We ran r2SCAN on CaAuSb (P63mc) and found that its mass density is 7.90 g/cm³, its cohesive energy E_c is 3.61 eV atom⁻¹ and its electronic density of states at the Fermi level N(E_F) is 0.024 per eV per atom.
We ran PBE on hexagonal Sc3Y7Ge6 (No. 189) and found that its mass density is 5.16 g/cm³, its E_compound − E_competing phases is 45 meV/atom, its cohesive energy E_c is 4.80 eV atom⁻¹ and its electronic density of states at the Fermi level N(E_F) is 0.55 per eV per atom.
We ran r2SCAN on ThC3 (R-3m) and found that its mass density is 6.58 g/cm³ and its cohesive energy E_c is 7.25 eV atom⁻¹.
When tetragonal InMg2Li2 (No. 127) is calculated with r2SCAN, the mass density is 2.95 g/cm³, the cohesive energy E_c is 1.89 eV atom⁻¹ and the electronic density of states at the Fermi level N(E_F) is 0.254 per eV per atom.